{"formula": "clean β-Ga2O3(010) surface", "case": "C atom (bonded to O and Mo, and to O of the surface) of intact adsorbed Mo(CO)6, adsorption density 0.73 nm⁻²", "xc": "r2SCAN+rVV10", "remark": "the surface is metastable, as it has a lower form", "bond length C-O [Å]": 1.25, "bond length C-Mo [Å]": 2.25, "bond length C-O (to the surface) [Å]": 1.34, "height above the adsorbate-free surface's top heavy atom [Å]": 1.1}
{"formula": "bare Mo(110)", "case": "Ti atom (bonded to 4 I, and to 4 Mo of the surface) of intact adsorbed TiI4, coverage 0.89 per nm²", "xc": "RPBE ΔSCF on r2SCAN+rVV10 geometries", "remark": "not checked against measurements; partly dissociated, with a bond stretched by over 18%; at best metastable, as a reacted form is lower; less sure for a transition metal in a compound", "core-level Ti 2p3/2 binding-energy shift (relative to Ti bonded to 4 I in gaseous titanium tetraiodide, after adding the adsorbate-free surface's work function) [eV]": -4.45}
{"formula": "N2H4* → NH2NH* + H* on Ru(0001) at a TMM precoverage of 2.0 nm⁻²", "case": "1.02 nm² cell, tmm: trimethylenemethane", "xc": "optB88-vdW//rev-vdW-DF2", "remark": "the same calculation in rev-vdW-DF2 missed its lab check on clean surfaces' barriers", "activation barrier from the adsorbed reactant [eV]": 0.77, "reverse activation barrier from the separately adsorbed products [eV]": 1.61, "energy of the transition state less that on the clean surface, both relative to the gas [eV]": 0.24}
{"formula": "amorphous gallium-zinc oxide (1:5 Ga:Zn)", "case": "O atom (bonded to 2 Ga and 2 Zn; to 2 Ga and 1 Zn without the defect; 2.41 Å from the defect) at an O vacancy with one H 2.5 Å away (charge -1; as H on metal; the missing O was bonded to 1 Ga and 3 Zn; the metals nearest to the vacant site are Ga at 1.6 Å, Zn at 1.6 Å, Zn at 1.7 Å, Zn at 2.5 Å and Ga at 3.2 Å)", "xc": "r2SCAN meta-GGA", "remark": "such values missed their lab check; a learned potential made the glass; metals trap two of the electrons, and in HSE06 such forms are almost never as stable as charge +1", "quadrupole coupling C_Q of ¹⁷O [MHz]": -3.40, "field-gradient asymmetry η": 0.70}
{"formula": "Cl/GaN(10-10) with 8.1 Cl atoms nm⁻² adsorbed on the originally clean surface", "case": "lateral cell area of 0.99 nm²", "xc": "r2SCAN+rVV10", "remark": "a rebuilt layer, which a real surface needn't reach; from a provisional projection", "mean Cl-Ga ICOHP (added Cl bonded to 1 Ga) [eV]": -7.15, "mean Cl-Ga bond order ICOBI (added Cl bonded to 1 Ga)": 0.91}
{"formula": "bare (10-10) surface of wurtzite ZnO", "case": "reaction Ti(OiPr)4 → Ti(OiPr)3* + OiPr* (dissociative adsorption), 1.34 nm² slab cell", "xc": "r2SCAN+rVV10", "length of the new Ti-O bond in the product [Å]": 1.78, "length of the new O-Zn bond in the product [Å]": 2.00}
{"formula": "orthorhombic (oIII, Pca2_1) ZrO2 with 1.56% of its oxygen sites left vacant without charge compensation", "case": "biaxially strained (+2%) (001) film, Zr32O63 cell, single-domain reversal with the polar and non-polar spacer layers swapping roles", "xc": "r2SCAN+rVV10", "remark": "not checked against measurements; the path passes a structure below both polar states", "switching barrier [meV per formula unit]": 28.5}
{"formula": "SiO2/Si(001) structure after nitridation", "case": "regular Si-Si bond with added H and OH (charge 0; 1.0 Å into the Si from the interface; nearest its centre are O at 1.0 Å, H at 1.4 Å and Si at 1.5 Å) in a stack", "xc": "PBEsol on HSE06 geometries", "remark": "atoms' shifts narrowly missed their lab check; one small model of the interface", "initial-state Si 2p binding-energy shift caused by the defect (one atom 1.5 Å from the defect's centre) [eV]": -0.11, "initial-state O 1s binding-energy shift caused by the defect (one atom 1.9 Å from the defect's centre) [eV]": -0.02, "initial-state Si 2p binding-energy shift caused by the defect (one atom 2.5 Å from the defect's centre) [eV]": -0.09, "initial-state Si 2p binding-energy shift caused by the defect (one atom 2.6 Å from the defect's centre) [eV]": 0.30, "initial-state Si 2p binding-energy shift caused by the defect (one atom 2.8 Å from the defect's centre) [eV]": -0.01, "initial-state O 1s binding-energy shift caused by the defect (one atom 2.9 Å from the defect's centre) [eV]": 0.10}